At the r2SCAN level, an O atom (bonded to 1 In and 2 Ga; 2.62 Å from the defect) at interstitial H (charge +1; as a hydroxyl; nearest metals Ga at 2.4 Å, Zn at 2.5 Å, Ga at 2.5 Å, Ga at 2.8 Å and In at 2.9 Å) in amorphous indium gallium zinc oxide with an atomic ratio of In:Ga:Zn = 2:2:1 (remark: not checked against measurements; a learned potential made the glass; includes a lasting rearrangement of the glass; without the cell's charged background, about 0.2 eV higher per unit of positive charge; with the core hole its sign may differ) shows a ΔEB(O 1s, initial state) with respect to the pristine-film O average of -0.05 eV and an initial-state oxygen 1s core-electron binding energy minus that of the same atom without the defect of -0.50 eV.
According to r2SCAN ΔSCF on r2SCAN+rVV10 geometries, a C atom (in C2H6ClSi; bonded to 3 H and Si) of reacted SiMe2Cl2 (split into C2H6ClSi (on Ru) and Cl (on Ru)) on bare Ru(0001) slab (coverage 0.99 per nm²) (remark: its lab check passed, but had no case like this; other products may be lower) has an EB(C 1s) (EF = 0, calibrated to one experimental line) of 283.77 eV.
At the optB88-vdW//rev-vdW-DF2 level, acac* + N2H4* → Hacac* + NH2NH* on Ni(111) (Hacac: acetylacetone (enol), acac: acetylacetonate) (remark: the same calculation in rev-vdW-DF2 missed its lab check) shows an energy barrier measured from the isolated adsorbed reactants of 0.42 eV.
At the RPBE level, interstitial C at the Σ5 (310)[001] STGB in CaF2-type CoSi2 (one solute atom per 0.89 nm²) (remark: not checked against measurements; the host has moments that may be an artifact; the fracture surfaces are metastable) shows a Δ(2γ_int) per solute atom in the Rice-Wang model, solute at its most stable site on either fracture surface (negative = embrittling) of -0.70 eV.